Relaxed structures from a DFT study of SiH3 adsorbed on Mo(321) precovered with 6.3 I per nm²

They can include metastable forms and reference structures, such as a clean host or a free molecule. Learned potentials proposed many of the starting structures, and made any amorphous part.

A slab (H3I7Mo66Si), relaxed in rev-vdW-DF2 with the first 30 atoms held:
77
Lattice="9.9571 0 0 -1.9914 11.1768 0 0 0 25" pbc="T T F"
Mo 0 0 6
Mo 7.966 1.863 6
Mo 5.974 3.726 6
Mo 3.983 5.588 6
Mo 1.991 7.451 6
Mo 0 9.314 6
Mo 2.987 0.532 6.841
Mo 0.996 2.395 6.841
Mo 8.961 4.258 6.841
Mo 6.97 6.121 6.841
Mo 4.978 7.983 6.841
Mo 2.987 9.846 6.841
Mo 5.974 1.065 7.683
Mo 3.983 2.927 7.683
Mo 1.991 4.79 7.683
Mo 0 6.653 7.683
Mo 7.966 8.516 7.683
Mo 5.974 10.379 7.683
Mo 8.961 1.597 8.525
Mo 6.97 3.46 8.525
Mo 4.978 5.322 8.525
Mo 2.987 7.185 8.525
Mo 0.996 9.048 8.525
Mo -0.996 10.911 8.525
Mo 3.983 0.266 9.366
Mo 1.991 2.129 9.366
Mo 0 3.992 9.366
Mo 7.966 5.854 9.366
Mo 5.974 7.717 9.366
Mo 3.983 9.58 9.366
Mo 6.974 0.801 10.203
Mo 4.991 2.669 10.211
Mo 3.021 4.519 10.226
Mo 1.02 6.379 10.222
Mo -0.973 8.235 10.188
Mo 7 10.114 10.205
Mo 0.03 1.314 11.017
Mo 8.002 3.17 11.075
Mo 6.029 5.03 11.074
Mo 4.032 6.891 11.053
Mo 2.037 8.759 11.061
Mo 0.06 10.625 11.064
Mo 4.999 0.017 11.926
Mo 3.019 1.848 11.879
Mo 0.995 3.681 11.907
Mo -0.977 5.581 11.931
Mo 7.01 7.432 11.867
Mo 4.98 9.296 11.873
Mo 7.989 0.503 12.722
Mo 2.023 6.069 12.728
Mo 0.054 7.974 12.742
Mo 8.005 9.786 12.675
Mo 6.011 2.399 12.782
Mo 4.021 4.199 12.764
Mo 4.957 6.611 13.449
Mo 0.949 0.947 13.479
Mo 9.048 2.937 13.542
Mo 3.094 8.572 13.488
Mo 1.01 10.39 13.532
Mo 7.02 4.822 13.567
Mo 1.972 3.369 14.277
Mo 0.017 5.438 14.265
Mo 7.843 7.214 14.324
Mo 6.023 9.001 14.29
Mo 4.026 11.048 14.27
Mo 3.772 1.553 14.384
Si 8.977 0.128 15.036
H 0.659 0.335 15.202
I 3.307 5.455 15.527
I 6.111 2.381 15.645
I 0.185 8.177 15.611
H 7.039 9.727 15.647
I -0.023 3.501 16.314
I 3.995 9.118 16.304
H 8.673 0.663 16.406
I 6.929 5.91 16.547
I 2.985 0.74 16.903

A slab (H3I7Mo66Si), relaxed in rev-vdW-DF2 with the first 30 atoms held:
77
Lattice="9.9571 0 0 -1.9914 11.1768 0 0 0 25" pbc="T T F"
Mo 0 0 6
Mo 7.966 1.863 6
Mo 5.974 3.726 6
Mo 3.983 5.588 6
Mo 1.991 7.451 6
Mo 0 9.314 6
Mo 2.987 0.532 6.841
Mo 0.996 2.395 6.841
Mo 8.961 4.258 6.841
Mo 6.97 6.121 6.841
Mo 4.978 7.983 6.841
Mo 2.987 9.846 6.841
Mo 5.974 1.065 7.683
Mo 3.983 2.927 7.683
Mo 1.991 4.79 7.683
Mo 0 6.653 7.683
Mo 7.966 8.516 7.683
Mo 5.974 10.379 7.683
Mo 8.961 1.597 8.525
Mo 6.97 3.46 8.525
Mo 4.978 5.322 8.525
Mo 2.987 7.185 8.525
Mo 0.996 9.048 8.525
Mo -0.996 10.911 8.525
Mo 3.983 0.266 9.366
Mo 1.991 2.129 9.366
Mo 0 3.992 9.366
Mo 7.966 5.854 9.366
Mo 5.974 7.717 9.366
Mo 3.983 9.58 9.366
Mo 6.976 0.793 10.195
Mo 4.991 2.664 10.202
Mo 3.006 4.528 10.231
Mo 1.014 6.383 10.215
Mo -0.96 8.242 10.203
Mo 7.005 10.102 10.212
Mo 0.032 1.319 11.02
Mo 4.017 6.891 11.041
Mo 8.002 3.171 11.065
Mo 6.026 5.022 11.063
Mo 2.043 8.753 11.084
Mo 0.06 10.638 11.058
Mo 5.01 0.004 11.901
Mo 3.009 1.857 11.882
Mo 0.989 3.709 11.918
Mo -0.972 5.582 11.905
Mo 6.987 7.415 11.882
Mo 4.988 9.295 11.887
Mo 7.997 0.494 12.71
Mo 3.994 4.196 12.741
Mo 0.078 7.974 12.738
Mo 7.988 9.784 12.679
Mo 6.007 2.373 12.75
Mo 2.044 6.079 12.803
Mo 5.022 6.608 13.444
Mo 0.964 0.988 13.483
Mo 9.025 2.949 13.526
Mo 6.961 4.771 13.529
Mo 3.118 8.556 13.511
Mo 0.992 10.42 13.519
Mo 3.809 1.572 14.334
Mo -0.093 5.376 14.311
Mo 8.011 7.174 14.27
Mo 5.999 9.05 14.331
Mo 4.017 11.017 14.265
Mo 1.974 3.408 14.368
Si 8.981 0.189 15.029
H 0.656 0.42 15.216
I 6.096 2.363 15.619
I -0.035 8.791 15.63
I 2.384 5.878 15.654
H 7 9.808 15.665
I 6.212 6.112 16.093
H 8.664 0.713 16.4
I -0.58 3.62 16.369
I 3.943 9.278 16.419
I 2.698 1.903 16.854

A slab (H3I7Mo66Si), relaxed in rev-vdW-DF2 with the first 30 atoms held:
77
Lattice="9.9571 0 0 -1.9914 11.1768 0 0 0 25" pbc="T T F"
Mo 0 0 6
Mo 7.966 1.863 6
Mo 5.974 3.726 6
Mo 3.983 5.588 6
Mo 1.991 7.451 6
Mo 0 9.314 6
Mo 2.987 0.532 6.841
Mo 0.996 2.395 6.841
Mo 8.961 4.258 6.841
Mo 6.97 6.121 6.841
Mo 4.978 7.983 6.841
Mo 2.987 9.846 6.841
Mo 5.974 1.065 7.683
Mo 3.983 2.927 7.683
Mo 1.991 4.79 7.683
Mo 0 6.653 7.683
Mo 7.966 8.516 7.683
Mo 5.974 10.379 7.683
Mo 8.961 1.597 8.525
Mo 6.97 3.46 8.525
Mo 4.978 5.322 8.525
Mo 2.987 7.185 8.525
Mo 0.996 9.048 8.525
Mo -0.996 10.911 8.525
Mo 3.983 0.266 9.366
Mo 1.991 2.129 9.366
Mo 0 3.992 9.366
Mo 7.966 5.854 9.366
Mo 5.974 7.717 9.366
Mo 3.983 9.58 9.366
Mo 6.989 0.796 10.195
Mo 5.008 2.651 10.22
Mo 3.001 4.525 10.22
Mo 1.015 6.387 10.202
Mo -0.971 8.252 10.223
Mo 6.991 10.101 10.203
Mo 8.012 3.18 11.029
Mo 0.035 10.62 11.046
Mo 0.051 1.299 11.066
Mo 6.014 5.041 11.053
Mo 4.019 6.905 11.069
Mo 2.043 8.752 11.07
Mo 2.996 1.841 11.903
Mo 1.018 3.722 11.89
Mo -0.966 5.583 11.878
Mo 6.971 7.437 11.905
Mo 5.004 9.301 11.909
Mo 3.002 11.15 11.887
Mo 8.026 0.514 12.685
Mo 5.997 2.345 12.719
Mo 4.011 4.205 12.723
Mo 0.022 7.915 12.738
Mo 2.03 6.096 12.77
Mo 8.023 9.787 12.787
Mo 1.078 1.083 13.547
Mo 8.948 2.948 13.496
Mo 6.942 4.748 13.452
Mo 5.037 6.713 13.519
Mo 2.987 8.506 13.531
Mo 1.036 10.333 13.47
Mo 3.933 1.609 14.263
Mo 1.925 3.536 14.263
Mo -0.148 5.3 14.342
Mo 5.904 9.123 14.33
Mo 4.054 10.919 14.317
Mo 7.955 7.106 14.352
Si 8.123 1.086 15.137
H 8.28 2.737 15.253
I 5.313 3.714 15.524
I 2.171 6.01 15.645
I -1.54 9.546 15.65
H 6.549 0.967 15.671
I 2.248 9.767 16.085
H 8.779 0.781 16.446
I 1.905 1.778 16.402
I 5.404 7.396 16.41
I 8.641 5.601 16.826

A slab (H3I7Mo66Si), relaxed in rev-vdW-DF2 with the first 30 atoms held:
77
Lattice="9.9571 0 0 -1.9914 11.1768 0 0 0 25" pbc="T T F"
Mo 0 0 6
Mo 7.966 1.863 6
Mo 5.974 3.726 6
Mo 3.983 5.588 6
Mo 1.991 7.451 6
Mo 0 9.314 6
Mo 2.987 0.532 6.841
Mo 0.996 2.395 6.841
Mo 8.961 4.258 6.841
Mo 6.97 6.121 6.841
Mo 4.978 7.983 6.841
Mo 2.987 9.846 6.841
Mo 5.974 1.065 7.683
Mo 3.983 2.927 7.683
Mo 1.991 4.79 7.683
Mo 0 6.653 7.683
Mo 7.966 8.516 7.683
Mo 5.974 10.379 7.683
Mo 8.961 1.597 8.525
Mo 6.97 3.46 8.525
Mo 4.978 5.322 8.525
Mo 2.987 7.185 8.525
Mo 0.996 9.048 8.525
Mo -0.996 10.911 8.525
Mo 3.983 0.266 9.366
Mo 1.991 2.129 9.366
Mo 0 3.992 9.366
Mo 7.966 5.854 9.366
Mo 5.974 7.717 9.366
Mo 3.983 9.58 9.366
Mo 6.976 0.793 10.195
Mo 4.991 2.664 10.202
Mo 3.006 4.528 10.231
Mo 1.014 6.383 10.215
Mo -0.96 8.243 10.203
Mo 7.005 10.102 10.212
Mo 0.032 1.319 11.02
Mo 4.017 6.891 11.041
Mo 8.002 3.171 11.065
Mo 6.026 5.022 11.063
Mo 2.042 8.753 11.085
Mo 0.06 10.638 11.058
Mo 5.01 0.005 11.902
Mo 3.009 1.857 11.882
Mo 0.989 3.709 11.919
Mo -0.973 5.583 11.905
Mo 6.986 7.415 11.881
Mo 4.988 9.295 11.886
Mo 7.996 0.494 12.71
Mo 3.992 4.197 12.741
Mo 0.078 7.975 12.738
Mo 7.988 9.785 12.68
Mo 6.006 2.374 12.75
Mo 2.043 6.079 12.804
Mo 5.022 6.61 13.444
Mo 0.964 0.988 13.483
Mo 9.024 2.95 13.526
Mo 6.96 4.771 13.529
Mo 3.118 8.556 13.511
Mo 0.992 10.421 13.52
Mo 3.808 1.573 14.334
Mo -0.095 5.376 14.313
Mo 8.013 7.174 14.27
Mo 5.998 9.05 14.331
Mo 4.017 11.017 14.266
Mo 1.973 3.408 14.368
Si 8.981 0.19 15.029
H 0.658 0.419 15.215
I 6.095 2.361 15.619
I -0.034 8.792 15.631
I 2.384 5.878 15.655
H 6.998 9.809 15.665
I 6.214 6.114 16.093
H 8.664 0.713 16.4
I -0.581 3.62 16.37
I 3.942 9.278 16.419
I 2.698 1.905 16.854

A slab (I7Mo66), relaxed in rev-vdW-DF2 with the first 30 atoms held:
73
Lattice="9.9571 0 0 -1.9914 11.1768 0 0 0 25" pbc="T T F"
Mo 0 0 6
Mo 7.966 1.863 6
Mo 5.974 3.726 6
Mo 3.983 5.588 6
Mo 1.991 7.451 6
Mo 0 9.314 6
Mo 2.987 0.532 6.841
Mo 0.996 2.395 6.841
Mo 8.961 4.258 6.841
Mo 6.97 6.121 6.841
Mo 4.978 7.983 6.841
Mo 2.987 9.846 6.841
Mo 5.974 1.065 7.683
Mo 3.983 2.927 7.683
Mo 1.991 4.79 7.683
Mo 0 6.653 7.683
Mo 7.966 8.516 7.683
Mo 5.974 10.379 7.683
Mo 8.961 1.597 8.525
Mo 6.97 3.46 8.525
Mo 4.978 5.322 8.525
Mo 2.987 7.185 8.525
Mo 0.996 9.048 8.525
Mo -0.996 10.911 8.525
Mo 3.983 0.266 9.366
Mo 1.991 2.129 9.366
Mo 0 3.992 9.366
Mo 7.966 5.854 9.366
Mo 5.974 7.717 9.366
Mo 3.983 9.58 9.366
Mo 6.99 0.797 10.211
Mo 4.992 2.665 10.2
Mo 3.003 4.524 10.233
Mo 1.022 6.375 10.212
Mo -0.965 8.253 10.205
Mo 6.988 10.107 10.203
Mo 4.022 6.901 11.046
Mo 0.055 10.642 11.049
Mo 0.043 1.314 11.069
Mo 7.999 3.175 11.057
Mo 6.016 5.025 11.074
Mo 2.052 8.761 11.062
Mo 3.007 1.853 11.909
Mo 0.982 3.718 11.921
Mo -0.988 5.578 11.891
Mo 6.992 7.429 11.885
Mo 5.017 9.305 11.9
Mo 3.023 11.17 11.867
Mo 8.009 0.487 12.742
Mo 5.982 2.351 12.724
Mo 3.968 4.197 12.747
Mo 0.065 7.968 12.659
Mo 7.988 9.797 12.717
Mo 2.03 6.065 12.794
Mo 1.012 1.088 13.499
Mo 8.977 2.939 13.507
Mo 6.963 4.784 13.523
Mo 5.011 6.696 13.461
Mo 3.004 8.535 13.487
Mo 1.014 10.407 13.493
Mo 8.041 7.191 14.243
Mo 3.926 1.549 14.333
Mo -0.067 5.462 14.291
Mo 5.942 9.059 14.327
Mo 4.048 10.884 14.304
Mo 1.95 3.321 14.395
I 6.394 2.262 15.528
I -1.051 9.86 15.493
I 2.048 6.87 15.626
I 6.165 6.052 16.049
I -0.308 3.635 16.34
I 2.979 2.195 16.848
I 4.83 9.809 16.802
